We ran HSE06 with r2SCAN's spin-orbit shift on the WSeTe/CdPSe3 vdW heterojunction and found that its calculated band gap Eg of CdPSe3 is 2.368 eV and its calculated band gap Eg of WSeTe is 1.493 eV.
When the PtSSe/PtTeSe vdW heterojunction is calculated with HSE06 with r2SCAN's spin-orbit shift, the calculated band gap Eg of PtTeSe is 1.131 eV and the calculated band gap Eg of PtSSe is 2.111 eV.
When PtS2 on PtSe2 is calculated with HSE06 with r2SCAN's spin-orbit shift, the calculated band gap Eg of PtSe2 is 1.741 eV and the calculated band gap Eg of PtS2 is 2.621 eV.
We ran HSE06 with r2SCAN's spin-orbit shift on the BiOBr/MgAl2Se4 vdW heterojunction and found that its calculated band gap Eg of MgAl2Se4 is 2.101 eV and its calculated band gap Eg of BiOBr is 3.083 eV.
We ran HSE06 with r2SCAN's spin-orbit shift on the WS2/WSeTe vdW heterojunction and found that its calculated band gap Eg of WSeTe is 1.493 eV and its calculated band gap Eg of WS2 is 2.044 eV.
We ran HSE06 with r2SCAN's spin-orbit shift on the Sb2Te3/MoxW1−xSe2 (x = 0.5) vdW heterojunction and found that its calculated band gap Eg of Mo0.5W0.5Se2 is 1.759 eV and its calculated band gap Eg of Sb2Te3 is 0.718 eV.
When ZrSSe on SnS is calculated with HSE06 with r2SCAN's spin-orbit shift (remark: unreliable, as it has next to no gap), the calculated band gap Eg of SnS is 2.126 eV and the calculated band gap Eg of ZrSSe is 1.376 eV.
We ran HSE06 with r2SCAN's spin-orbit shift on the CdPSe3/WSe2 vdW heterojunction and found that its calculated band gap Eg of WSe2 is 1.720 eV and its calculated band gap Eg of CdPSe3 is 2.368 eV.
When the GaS/SnSe2 vdW heterojunction is calculated with HSE06 with r2SCAN's spin-orbit shift, the calculated band gap Eg of SnSe2 is 1.452 eV and the calculated band gap Eg of GaS is 3.297 eV.
We ran HSE06 with r2SCAN's spin-orbit shift on GaSe on MoTeS and found that its calculated band gap Eg of MoTeS is 1.490 eV and its calculated band gap Eg of GaSe is 2.983 eV.
When PdS2 on MoSeTe is calculated with HSE06 with r2SCAN's spin-orbit shift, the calculated band gap Eg of MoSeTe is 1.592 eV and the calculated band gap Eg of PdS2 is 2.214 eV.
When the ZrSeS/MoTe2 vdW heterojunction is calculated with HSE06 with r2SCAN's spin-orbit shift, the calculated band gap Eg of MoTe2 is 1.367 eV and the calculated band gap Eg of ZrSeS is 1.376 eV.